First-principles data

## HfTl₂O₃ (No. 11)
r2SCAN+rVV10 results
ΔE(VB1–VB2): 0.51 eV

## Th₂NaP₃ (No. 71)
r2SCAN+rVV10 results
ΔE(VB1–VB2): 0.04 eV

## ThSrRb₂S₄ (No. 10)
r2SCAN+rVV10 results
ΔE(VB1–VB2): 0.06 eV

## Rb3TlCe2Se6 (C2/m)
r2SCAN+rVV10 results
ΔE(VB1–VB2): 0.65 eV

## PtS (P42/mmc)
r2SCAN meta-GGA results
ΔE(VB1–VB2): 0.00 eV

## ReLa₃O₈ (No. 63)
r2SCAN meta-GGA results
ΔE(VB1–VB2): 0.00 eV

## TaAlCaO₅ (No. 15)
r2SCAN meta-GGA results
ΔE(VB1–VB2): 0.11 eV

## BaCaTe2 (R-3m)
r2SCAN+rVV10 results
ΔE(VB1–VB2): 0.02 eV

## TiAg₂TeO₆ (No. 146)
r2SCAN meta-GGA results
ΔE(VB1–VB2): 0.00 eV

## NaY2AgS4 (Imma)
r2SCAN meta-GGA results
ΔE(VB1–VB2): 0.03 eV

## La₃PO₃ (No. 12)
r2SCAN meta-GGA results
ΔE(VB1–VB2): 0.04 eV

## BiBa₃RbO₆ (No. 167)
r2SCAN meta-GGA results
ΔE(VB1–VB2): 0.00 eV

## Zn₃AsAt₃ (No. 6)
r2SCAN+rVV10 results
ΔE(VB1–VB2): 0.02 eV

## Fr2AgScCl6 (Fm-3m)
r2SCAN+rVV10 results
ΔE(VB1–VB2): 0.00 eV

## C8H8Cl2O4S (P-1)
r2SCAN+rVV10 results
ΔE(VB1–VB2): 0.10 eV

## Rb₃CsI₄ (No. 221)
r2SCAN+rVV10 results
ΔE(VB1–VB2): 0.00 eV

## AgK₄Rb₃Br₈ (No. 12)
r2SCAN+rVV10 results
ΔE(VB1–VB2): 0.26 eV

## Al₃BC₃ (No. 185)
r2SCAN meta-GGA results
ΔE(VB1–VB2): 0.00 eV

## CaH4I2O10·4H2O (C2/c)
r2SCAN+rVV10 results
ΔE(VB1–VB2): 0.00 eV

## PdK₂Cl₂F₄ (No. 139)
r2SCAN meta-GGA results
ΔE(VB1–VB2): 0.00 eV

## RbCrUO₉N (No. 14)
r2SCAN meta-GGA results
ΔE(VB1–VB2): 0.00 eV

## Ca₈P₅Cl (No. 82)
r2SCAN meta-GGA results
ΔE(VB1–VB2): 0.00 eV

## CsRb2Pb2Br7 (C2/m)
r2SCAN+rVV10 results
ΔE(VB1–VB2): 0.29 eV

## LaSiAs₃ (No. 33)
r2SCAN meta-GGA results
ΔE(VB1–VB2): 0.00 eV

## BaK₄Ge₃O₉ (No. 5)
r2SCAN meta-GGA results
ΔE(VB1–VB2): 0.00 eV

## Ag₂Rb₃CsP₂ (No. 6)
r2SCAN+rVV10 results
ΔE(VB1–VB2): 0.34 eV

## C10H19N2O5P (P-1)
r2SCAN+rVV10 results
ΔE(VB1–VB2): 0.02 eV

## ScTlGeSe₃ (No. 11)
r2SCAN+rVV10 results
ΔE(VB1–VB2): 0.50 eV

## C₂₆H₃₈Ge₂N₄ (No. 2)
r2SCAN+rVV10 results
ΔE(VB1–VB2): 0.02 eV

## CoBaRbH₆ (No. 216)
r2SCAN meta-GGA results
ΔE(VB1–VB2): 0.00 eV

## Rb3Ba2PaO6 (C2/m)
r2SCAN meta-GGA results
ΔE(VB1–VB2): 0.05 eV

## CsLaO2 (R-3m)
r2SCAN meta-GGA results
ΔE(VB1–VB2): 0.00 eV